DFT results

We ran HSE06 on Sr2CePaN4 [P2/m] and found that its maximum magnitude of the atomic-sphere moment μ(Ce) is 0.89 Bohr magnetons. We ran HSE06 on monoclinic BaSr2CoF8 [P2/m] and found that its maximum magnitude of the atomic-sphere moment μ(Co) is 2.67 Bohr magnetons. When BaInN [C2/m] is calculated with HSE06, the maximum magnitude of the atomic-sphere moment μ(N) is 0.20 Bohr magnetons. When trigonal Ti3SBr4Cl3 [P3] is calculated with HSE06, the maximum magnitude of the atomic-sphere moment μ(Ti) is 0.81 Bohr magnetons. When TlMnIn2O6 [P1] is calculated with HSE06, the maximum magnitude of the atomic-sphere moment μ(Mn) is 3.37 Bohr magnetons. We ran HSE06 on tetragonal calcium ferrite [I4_1/amd] and found that its maximum magnitude of the atomic-sphere moment μ(Fe) is 4.07 Bohr magnetons. In experiments on CaFe2O4 (Pnma), the ordered moment is 4 μB (for Fe, 4.2 K). We ran HSE06 on InCrSnF6 [P3m1] and found that its maximum magnitude of the atomic-sphere moment μ(Cr) is 2.41 Bohr magnetons. We ran HSE06 on tetragonal Ra3MnO5 [I4/mcm] and found that its maximum magnitude of the atomic-sphere moment μ(Mn) is 2.37 Bohr magnetons. When tetragonal RbCuPa2S5 [I4/mcm] is calculated with HSE06, the maximum magnitude of the atomic-sphere moment μ(Pa) is 0.86 Bohr magnetons. When orthorhombic MgCoPdO4 [Imma] is calculated with HSE06, the maximum magnitude of the atomic-sphere moment μ(Co) is 2.62 Bohr magnetons and the maximum magnitude of the atomic-sphere moment μ(O) is 0.11 Bohr magnetons. We ran HSE06 on monoclinic Na2MoReO6 [P2_1/c] and found that its maximum magnitude of the atomic-sphere moment μ(Mo) is 1.08 Bohr magnetons. When monoclinic CsMgTiBr6 [C2] is calculated with HSE06, the maximum magnitude of the atomic-sphere moment μ(Ti) is 0.87 Bohr magnetons. When trigonal potassium hexafluororhodate(IV) [P-3m1] is calculated with HSE06, the maximum magnitude of the atomic-sphere moment μ(Rh) is 0.63 Bohr magnetons. We ran HSE06 on monoclinic Tl2MnPdBr6 [C2/m] and found that its maximum magnitude of the atomic-sphere moment μ(Mn) is 4.48 Bohr magnetons. We ran HSE06 on K2FeNpO6 [Fm-3m] and found that its maximum magnitude of the atomic-sphere moment μ(Fe) is 4.04 Bohr magnetons. We ran HSE06 on CsCeBr4 [Cmcm] and found that its maximum magnitude of the atomic-sphere moment μ(Ce) is 0.99 Bohr magnetons. When monoclinic C2H9Cl2NNiO4 [P2_1] is calculated with HSE06, the maximum magnitude of the atomic-sphere moment μ(Ni) is 1.72 Bohr magnetons. When monoclinic LiMnI3 [C2/m] is calculated with HSE06, the maximum magnitude of the atomic-sphere moment μ(Mn) is 4.51 Bohr magnetons. When Ca2V(PO4)(P2O7) [P21/c] is calculated with HSE06, the maximum magnitude of the atomic-sphere moment μ(V) is 1.55 Bohr magnetons. When U2PuO6 [Immm] is calculated with HSE06, the maximum magnitude of the atomic-sphere moment μ(Pu) is 3.76 Bohr magnetons and the maximum magnitude of the atomic-sphere moment μ(U) is 1.69 Bohr magnetons. We ran HSE06 on Sr3TaO6 [C2/m] and found that its maximum magnitude of the atomic-sphere moment μ(O) is 0.29 Bohr magnetons. We ran HSE06 on monoclinic PbFeBr5 [C2/c] and found that its maximum magnitude of the atomic-sphere moment μ(Fe) is 3.92 Bohr magnetons and its maximum magnitude of the atomic-sphere moment μ(Br) is 0.13 Bohr magnetons. We ran HSE06 on MgCoGe2O6 [P-1] and found that its maximum magnitude of the atomic-sphere moment μ(Co) is 2.62 Bohr magnetons. When monoclinic KCu2F5 [C2/c] is calculated with HSE06, the maximum magnitude of the atomic-sphere moment μ(Cu) is 0.82 Bohr magnetons. We ran HSE06 on rhombohedral NiTi2(PO4)3 [R-3c] and found that its maximum magnitude of the atomic-sphere moment μ(Ni) is 1.78 Bohr magnetons and its maximum magnitude of the atomic-sphere moment μ(Ti) is 0.36 Bohr magnetons. When orthorhombic ZnNiPtO4 [Imma] is calculated with HSE06, the maximum magnitude of the atomic-sphere moment μ(Ni) is 1.70 Bohr magnetons. When FrPt(SO4)2 [P-1] is calculated with HSE06, the maximum magnitude of the atomic-sphere moment μ(Pt) is 0.45 Bohr magnetons. When trigonal Cs3RbMn2Cl8 [P-3m1] is calculated with HSE06, the maximum magnitude of the atomic-sphere moment μ(Mn) is 4.29 Bohr magnetons. We ran HSE06 on triclinic RbAg2FeF8 [P-1] and found that its maximum magnitude of the atomic-sphere moment μ(Fe) is 4.09 Bohr magnetons, its maximum magnitude of the atomic-sphere moment μ(Ag) is 0.57 Bohr magnetons and its maximum magnitude of the atomic-sphere moment μ(F) is 0.17 Bohr magnetons. When BaCuCo2F8 [P-1] is calculated with HSE06, the maximum magnitude of the atomic-sphere moment μ(Co) is 2.59 Bohr magnetons and the maximum magnitude of the atomic-sphere moment μ(Cu) is 0.83 Bohr magnetons. When orthorhombic osmium oxide pentafluoride [Pna2_1] is calculated with HSE06, the maximum magnitude of the atomic-sphere moment μ(Os) is 0.40 Bohr magnetons and the maximum magnitude of the atomic-sphere moment μ(O) is 0.12 Bohr magnetons. We ran HSE06 on SrCu2F11 [I4/mcm] and found that its maximum magnitude of the atomic-sphere moment μ(F) is 0.50 Bohr magnetons and its maximum magnitude of the atomic-sphere moment μ(Cu) is 0.27 Bohr magnetons.